Calculated properties

According to PBEsol, dimagnesium silicide (Mg2Si) in No. 225 (uniaxial strain ∥ [111]: +2.4%) has a lowest optical phonon at the zone centre (negative if imaginary) of 251.9 cm⁻¹.
At the HSE06+D3 level, XeF2 in I4/mmm (at 2 GPa) shows a lowest optical phonon at the zone centre (negative if imaginary) of 138.4 cm⁻¹.
According to PET-OMat-S (machine-learned potential), Mn2Co3 in No. 166 has a lowest optical phonon at the zone centre (negative if imaginary) of 202.3 cm⁻¹.
According to PET-OMat-S (machine-learned potential), LiZrRhPb in No. 216 has a lowest optical phonon at the zone centre (negative if imaginary) of 141.6 cm⁻¹.
At the MACE-MPA-0 (machine-learned potential) level, Cr2GaN in No. 166 shows a lowest optical phonon at the zone centre (negative if imaginary) of 82.65 cm⁻¹.
According to PBEsol, CsK5Sb2 in No. 156 has a lowest optical phonon at the zone centre (negative if imaginary) of 32.61 cm⁻¹.
At the PBEsol level, CaAu5Ge2 in No. 71 shows a lowest optical phonon at the zone centre (negative if imaginary) of 11.01 cm⁻¹.
According to PET-OMat-S (machine-learned potential), Y2IrNi3 in R-3m has a lowest optical phonon at the zone centre (negative if imaginary) of 99.18 cm⁻¹.
According to PET-OMat-S (machine-learned potential), Ru2CoAl2 in No. 139 has a lowest optical phonon at the zone centre (negative if imaginary) of 143.6 cm⁻¹.
At the PET-OMAD-S (machine-learned potential) level, nickel trialuminide (NiAl3) in No. 47 (+1.6% (001) biaxial strain) shows a lowest optical phonon at the zone centre (negative if imaginary) of 143.2 cm⁻¹.
According to MACE-MPA-0 (machine-learned potential), V2Mo3 in No. 166 has a lowest optical phonon at the zone centre (negative if imaginary) of 199.1 cm⁻¹.
According to PET-MAD-S 1.6 (machine-learned potential), Pb4CdS5 in R-3m has a lowest optical phonon at the zone centre (negative if imaginary) of 31.63 cm⁻¹.